{"compound": "rhombohedral H3IO", "space_group": "R3m, no. 160", "method": "rVV10", "remark": "doubtful: it relaxed to a cell whose proportions differ from the given one's by over 8%", "heat of formation [eV atom⁻¹]": -0.75}
{"compound": "tetragonal GaIn5S8", "space_group": "I-4, no. 82", "method": "LDA", "remark": "doubtful: it includes the strain energy of another functional's geometry", "heat of formation [eV atom⁻¹]": -0.71}